Calculated properties

We ran HSE06 on the Co interstitial in silicon (charge +1, spin 1, about Td symmetry, nucleus: Si with 4 Si at 2.35 to 2.36 Å, 4.73 Å from the atom with the most spin, mean of 4 alike) and found that its integrated spin magnetization in the atom's Voronoi volume is -0.001 electrons.